First-principles data

InTa₄ (space group #12) by r2SCAN -> real part of the relative permittivity at 633 nm 1.9, imaginary relative permittivity (2nk) at 633 nm 24
Pd₄Y₃La (space group #6) by r2SCAN -> shear modulus G 24.9 GPa, Young's modulus E 68.1 GPa, Poisson's coefficient ν 0.37, crystal density 7.49 g/cm³, bulk modulus 83.3 GPa, Ranganathan–Ostoja-Starzewski anisotropy index 0.49
RhNi₃Sr₂Ge₄ (space group #115) by r2SCAN -> atomic volume 17.6 Å^3/atom
AuNb₄C₂ (space group #63) by r2SCAN -> formation energy per atom -0.49 eV/atom
V8W (space group I4/mmm) by r2SCAN -> d ln M/d ln V 15.0, bulk modulus 148 GPa
Sn₂InBiTe₄ (space group #119) by r2SCAN+rVV10 -> In quadrupolar coupling magnitude 31.0 MHz, highest zero-field quadrupole resonance frequency of the In nuclei 5.17 MHz
Y2MgIr2 (space group C2/c) by r2SCAN -> ε_2 at 3 eV excluding the intraband (Drude) term 15, ε_2 at 5 eV excluding the intraband (Drude) term 7.1
Na₂OHI (space group #11) by r2SCAN -> r²SCAN energy gap without spin-orbit interaction 3.49 eV
Zn₂AuHf₂ (space group #127) by r2SCAN -> minimum Zn–Zn interatomic distance 2.43 Å, Au–Zn nearest-neighbor distance 2.61 Å, Hf–Zn nearest-neighbor distance 2.74 Å
PtPd₆Ni (space group #123) by r2SCAN -> Ni–Pd nearest-neighbor distance 2.69 Å, minimum Pd–Pd interatomic distance 2.69 Å, Pd–Pt nearest-neighbor distance 2.74 Å
Au₃Y₂La (space group #123) by r2SCAN -> reflectance at a wavelength of 450 nm 37 %, reflectance at a wavelength of 550 nm 56 %, reflectance at a wavelength of 633 nm 53 %, reflectance at a wavelength of 650 nm 55 %
Os₂MgO₆ (space group #136) by r2SCAN shifted to the HSE06 gap -> RI (long-wavelength limit) 3.19, high-frequency dielectric constant ε_∞ 10.2, refractive index at 589 nm 3.93, static electronic birefringence 0.203, optical birefringence at 589 nm 1.111, direct absorption edge (α = 1 μm⁻¹) 1.62 eV